Simulation summary

Calculations on Pd at the Ni position in Ca$_2$NiN$_2$ in I4/mmm (1 out of 6) with PBE0 (remark: doubtful: a hybrid seldom loses a moment, so this one has probably kept a false state from its start) yield a calculated widest gap near the Fermi level of 2.347 eV, a calculated gap between filled and empty levels of 2.347 eV, a net spin moment of the cell of 0.000 μB and a largest spin moment on one atom of 1.340 μB.
With LDA+U, we obtain for AgCu2PS4 in I-42m a calculated widest gap near the Fermi level of 1.386 eV and a calculated gap between filled and empty levels of 1.386 eV.